Q: What does r²SCAN+rVV10 give for Y6SnTe5 (space group C2/m)?
A: The calculated energy gap is 0.00 eV.

Q: What does DFT (r2SCAN) give for SrRh2GeP (space group I4mm, tetragonal)?
A: The imaginary part of the dielectric constant due to interband transitions at 0.5 eV is 20, the imaginary part of the dielectric constant due to interband transitions at 0.75 eV is 29, the imaginary part of the dielectric constant due to interband transitions at 1 eV is 26, the imaginary part of the dielectric constant due to interband transitions at 1.25 eV is 17, the imaginary part of the dielectric constant due to interband transitions at 1.5 eV is 14 and the imaginary part of the dielectric constant due to interband transitions at 2 eV is 14.

Q: What does r²SCAN+rVV10 give for Sr3AuI3 (space group P2_1/m, monoclinic)?
A: The DOS at E_F is 0.13 per eV per atom.

Task: estimate the DFT (r2SCAN) result for Zr3Mn4Ge4 (space group Immm, orthorhombic).
Answer: principal EFG component V_zz at the Mn site -2.57 ×10²¹ V/m², η_Q(Mn) 0.51, size of the Mn NMR quadrupolar coupling C_Q 20.5 MHz and highest Mn NQR frequency 5.89 MHz